{"compound": "tetragonal AgNiRhW", "space_group": "P4mm, No. 99", "method": "PET-OMat-S (machine-learned potential)", "E_form [eV per atom]": 0.28}
{"compound": "orthorhombic Bi3NbO7", "space_group": "C222_1, No. 20", "method": "MACE-MPA-0 (machine-learned potential)", "E_form [eV per atom]": -1.87}